{"formula": "amorphous SiO2 with 4.1 OH per nm²", "case": "reaction O-H* + Hf(MeCp)2Me(OMe) → O-Hf(MeCp)2Me* + MeOH (Hf(MeCp)2Me(OMe) = methoxo(methyl)bis(methylcyclopentadienyl)hafnium) at a full inhibitor layer of butylphosphonic acid (bound by BuPO3H2 + OH* → PC4H10O3* + H2O; 3.4 per nm²), 1.45 nm² cell", "xc": "rev-vdW-DF2//r2SCAN+rVV10", "remark": "not checked against measurements; a spectator ligand has slipped on or left its metal; one patch of a glass that a learned potential made; the slab has a lower form", "E(adsorbed products) − E(separated reactants) [eV]": 2.58}
{"formula": "reaction chain-C6* → CCCCC* + C* on Al-terminated γ-TiAl(110)", "case": "chain-C6: a chain of bare carbon atoms", "xc": "RPBE//rev-vdW-DF2", "remark": "not checked against measurements", "reaction energy for separately adsorbed reactants and products [eV]": -0.22}